Simulation summary

Crystal	Case	Functional	Result
initially bare cubic TaN(100), then modified (added O: 10.4 per nm²)	recoil ejection of O from the surface, kick along the outward normal to the O atom, which has 2 O-Ta bonds to the surface and is outermost, 0.77 nm² cell at 0 K, one trajectory after a recoil of 9.677 eV	r2SCAN molecular dynamics	kinetic energy of the O along the normal (at 5.14 fs) 7.83 eV; kinetic energy of the O along the normal (at 11.28 fs) 4.58 eV; kinetic energy of the O along the normal (at 19.58 fs) 2.33 eV; kinetic energy of the O along the normal (at 30.57 fs) 1.32 eV; kinetic energy of the O along the normal (at 44.23 fs) 0.82 eV; kinetic energy of the O along the normal (at 60.1 fs) 0.62 eV
fluorinated bixbyite In<sub>2</sub>O<sub>3</sub>(111) with 3.4 bridging F per nm²	recoil ejection of O from the surface, single trajectory, 7.707 eV given to the O 0.63 Å lower than the top atom of the slab (3 O-In bonds to the surface), directed 25° off the outward normal along a random unobstructed azimuth, 1.78 nm² lateral cell, 0 K	r2SCAN molecular dynamics	kinetic energy of the O along the normal (at 6.69 fs) 5.49 eV; kinetic energy of the O along the normal (at 13.16 fs) 3.83 eV; kinetic energy of the O along the normal (at 21.05 fs) 2.24 eV; kinetic energy of the O along the normal (at 32.16 fs) 1.30 eV; kinetic energy of the O along the normal (at 47.5 fs) 0.64 eV; kinetic energy of the O along the normal (at 67.94 fs) 0.35 eV